First-principles data

Compound & Symmetry & System & measured & Theory & Remark & Result \\
\hline
Hf$_{2}$ZrSe$_{4}$Te$_{2}$ & C2/m, no. 12 & ultrathin sheet, 2 layers & - & PBE+D3(BJ) & doubtful & density of states within about 0.2 eV of the Fermi energy 0.157 states/eV per atom \\
Al & - & thin (0001)-oriented layer, about 12 Å thick & - & DFT-PBE & doubtful & density of states within about 0.2 eV of the Fermi energy 0.486 states/eV per atom \\
Au & - & thin (311)-oriented layer, about 12 Å thick & - & DFT-PBE & - & density of states within about 0.2 eV of the Fermi energy 0.303 states/eV per atom \\
WMo & Cmmm & (010) surface, 11.2 Å film & - & DFT-PBEsol & - & density of states within about 0.2 eV of the Fermi energy 0.747 states/eV per atom \\
Ta$_{2}$Ga$_{3}$ & - & thin (100)-oriented layer, about 10 Å thick ({310} on the underlying cubic axes), with Al for the outermost Ga & - & DFT-PBE & - & density of states within about 0.2 eV of the Fermi energy 0.564 states/eV per atom \\
TaC & - & thin (110)-oriented layer, about 9 Å thick, with Hf for the outermost Ta & - & DFT (r2SCAN) & - & density of states within about 0.2 eV of the Fermi energy 0.335 states/eV per atom \\
Nb$_{2}$WMo$_{2}$(10$\bar{1}$1) slab & R$\bar{3}$m, no. 166 & 11.3 Å film & - & r2SCAN+rVV10 & - & density of states within about 0.2 eV of the Fermi energy 0.702 states/eV per atom \\
hexagonal MoP & - & - & - & MS2 & - & density of states within about 0.2 eV of the Fermi energy 0.373 states/eV per atom; average electron speed at the Fermi level 6.385 10⁵ m/s \\
Cu$_{2}$Al$_{3}$(10$\bar{1}$0) slab & P$\bar{3}$m1, no. 164 & 14.4 Å film & - & DFT (LDA) & doubtful: the k-mesh, or the interpolation on it, may be too coarse & density of states within about 0.2 eV of the Fermi energy 0.305 states/eV per atom \\
W$_{2}$MoSi$_{6}$ & Fmmm, no. 69 & - & - & DFT-PBEsol & - & density of states within about 0.2 eV of the Fermi energy 0.080 states/eV per atom \\
MnFeNi(11$\bar{2}$0) slab & P3m1, no. 156 & 4.9 Å film & - & DFT-PBEsol & doubtful & density of states within about 0.2 eV of the Fermi energy 1.743 states/eV per atom \\
NiSi(010) slab & Pmmn, no. 59 & 16.3 Å film & - & DFT-PBEsol & - & density of states within about 0.2 eV of the Fermi energy 0.305 states/eV per atom \\
RhPd2 & P-3m1 & (0001) surface, 13.5 Å film & - & DFT-PBE & - & density of states within about 0.2 eV of the Fermi energy 2.148 states/eV per atom \\
LiAg$_{2}$Ge(110) slab & Fm$\bar{3}$m, no. 225 & 11.4 Å film & - & DFT-PBEsol & - & density of states within about 0.2 eV of the Fermi energy 0.216 states/eV per atom \\
InSn & Cmme, no. 67 & - & - & DFT-PBE & - & density of states within about 0.2 eV of the Fermi energy 0.470 states/eV per atom; average electron speed at the Fermi level 10.11 10⁵ m/s \\
InPbTe2 & R-3m & - & - & DFT-PBE & - & density of states within about 0.2 eV of the Fermi energy 0.515 states/eV per atom; average electron speed at the Fermi level 6.046 10⁵ m/s \\
TiMoSi4 & F222 & - & - & rVV10 & - & density of states within about 0.2 eV of the Fermi energy 0.362 states/eV per atom \\
Zr$_{2}$CSn MAX phase(11$\bar{2}$0) slab & P6$_{3}$/mmc, no. 194 & 6.8 Å film & - & DFT-PBE & - & density of states within about 0.2 eV of the Fermi energy 0.704 states/eV per atom \\
Ni2MnGa & I4/mmm & - & Ni2MnGa (Fm-3m): ordered moment = 2.27 μB (for Mn, 230 K, Mn on Mn site) & AM05 & - & density of states within about 0.2 eV of the Fermi energy 0.519 states/eV per atom; average electron speed at the Fermi level 4.184 10⁵ m/s; spin polarisation in the vicinity of the Fermi level -5.92 %; highest spin moment of any atom 3.286 Bohr magnetons \\
rock salt ZrN(001) slab & Fm$\bar{3}$m, no. 225 & 11.4 Å film & - & WC & - & density of states within about 0.2 eV of the Fermi energy 0.325 states/eV per atom \\
ZrVP(001) slab & Pnma, no. 62 & 7.8 Å film & - & DFT (r2SCAN) & - & density of states within about 0.2 eV of the Fermi energy 0.799 states/eV per atom \\
TiMoGe$_{2}$Si$_{2}$(110) slab & F222, no. 22 & 6.3 Å film & - & DFT (r2SCAN) & - & density of states within about 0.2 eV of the Fermi energy 0.587 states/eV per atom \\
CaCo$_{2}$As$_{2}$ & - & thin (101)-oriented layer, about 11 Å thick (on the ordered crystal's own axes), with Ge for the outermost As & - & rVV10 & - & density of states within about 0.2 eV of the Fermi energy 0.841 states/eV per atom \\
MnCo(11$\bar{2}$0) slab & P$\bar{6}$m2, no. 187 & 4.9 Å film & - & DFT-PBEsol & doubtful & density of states within about 0.2 eV of the Fermi energy 1.987 states/eV per atom \\
TiPdSi$_{2}$(010) slab & Pmc2$_{1}$, no. 26 & 14.4 Å film & - & DFT-PBE & - & density of states within about 0.2 eV of the Fermi energy 0.598 states/eV per atom \\
Ba$_{2}$N(10$\bar{1}$1) slab & R$\bar{3}$m, no. 166 & 13.4 Å film & - & DFT-PBEsol & - & density of states within about 0.2 eV of the Fermi energy 0.568 states/eV per atom \\
RuAl(001) slab & P2$_{1}$3, no. 198 & 9.5 Å film & - & DFT-PBEsol & - & density of states within about 0.2 eV of the Fermi energy 0.856 states/eV per atom \\
MnZn & Pm-3m & (110) surface, 8.5 Å film & - & DFT (LDA) & not the ground state & density of states within about 0.2 eV of the Fermi energy 1.030 states/eV per atom; spin polarisation in the vicinity of the Fermi level -61.15 %; highest spin moment of any atom 3.089 Bohr magnetons \\
rutile MoO$_{2}$(001) slab & P4$_{2}$/mnm, no. 136 & 5.4 Å film & - & WC & - & density of states within about 0.2 eV of the Fermi energy 0.304 states/eV per atom \\
Zr$_{2}$CN(100) slab & P4/nmm, no. 129 & 6.5 Å film & - & DFT-PBEsol & - & density of states within about 0.2 eV of the Fermi energy 0.462 states/eV per atom \\
CsCl-type RuSi & Pm-3m & - & - & DFT-PBEsol & - & density of states within about 0.2 eV of the Fermi energy 0.116 states/eV per atom \\
NbS$_{2}$ & P$\bar{3}$m1, no. 164 & ultrathin sheet, 1 layer & - & DFT (LDA) & - & density of states within about 0.2 eV of the Fermi energy 0.600 states/eV per atom \\